Simulation summary

r2SCAN+rVV10 run on tetragonal Be1 Br4 Cu2 (I-42m), selenium dopant on a bromine site (Se_Br), site fraction 1/20 (remark: doubtful: it includes the strain energy of another functional's geometry) finished: substitution energy E_sub = 1.32 eV
DFT-HSE06 run on Mo1 Pt1 Se6 V1, neutral missing selenium atom (Va_Se) (next to 2 Mo and 1 V) in a sheet, 27-atom supercell finished: DOS within ~0.4 eV of EF = 0.216 states/eV per atom
PET-OMAD-S (machine-learned potential) run on tetragonal Sc1 Sn1 Sr1(100) surface (P4/nmm), 7.2 Å slab finished: surface energy σ = 0.84 J/m^2
rev-vdW-DF2 run on trigonal titanium disilicide (P3212) finished: DOS within ~0.4 eV of EF = 0.417 states/eV per atom